First-principles data

With optB88-vdW//rev-vdW-DF2, we obtain for H adatom on Ru(0001) precovered with 11.8 F atoms per nm² (lateral cell area: 1.02 nm²) (remark: the same calculation in rev-vdW-DF2 missed its lab check on clean surfaces) an E_form (ref. H2(g)) of 0.24 eV and an E_ads − E_ads(clean surface), positive if weaker of 0.80 eV.